[LAK on r²SCAN geometries] low-density amorphous InGaZnO4 (4.75 g/cm³), H atom (neighbours In at 1.83 Å (which has 5 O), In at 2.11 Å (5 O); nearest O at 2.63 and 2.73 Å) at an O vacancy holding one H (charge -1; as H on metal; the missing O was bonded to 3 In; nearest metals In at 2.0 Å, In at 2.2 Å, In at 2.3 Å, Ga at 3.2 Å and Zn at 3.6 Å) (remark: such values missed their lab check, which had only other elements; a learned potential made the glass; it may ionize in a larger cell; metals trap two of the electrons, and in HSE06 such forms are almost never as stable as charge +1): C_Q (e²qQ/h) of ²H = 0.048 MHz, asymmetry parameter η of the electric field gradient tensor = 0.14